Task: estimate the r2SCAN result for the (20-1) surface of MnIr2 [Cm].
Answer: surface formation energy 2.19 J/m^2

Task: estimate the r2SCAN+rVV10 result for a (111)-oriented surface of In4SbP3 [No. 38].
Answer: surface formation energy 0.80 J/m^2

Task: estimate the r2SCAN result for a (221)-oriented surface of Th3Cd2C [No. 213].
Answer: surface formation energy 1.09 J/m^2

Task: estimate the r2SCAN result for a (010)-oriented surface of Ca2NiPd2 [No. 64] (no spin).
Answer: surface formation energy 0.96 J/m^2

Task: estimate the r2SCAN+rVV10 result for a (111)-oriented surface of NaSbI4 [No. 12].
Answer: surface formation energy 0.20 J/m^2

Task: estimate the r2SCAN+rVV10 result for a (100)-oriented surface of Al2Te3 [No. 9] (remark: may be polar).
Answer: surface formation energy 0.52 J/m^2

Q: What does r2SCAN give for a (100)-oriented surface of Pb2Te3O8 [No. 63]?
A: The surface formation energy is 0.16 J/m^2.

Task: estimate the r2SCAN+rVV10 result for the (111) surface of PbGeSe2 [Pm].
Answer: surface formation energy 0.34 J/m^2

Task: estimate the r2SCAN result for a (111)-oriented surface of ZnV2O4 [No. 227].
Answer: surface formation energy 1.55 J/m^2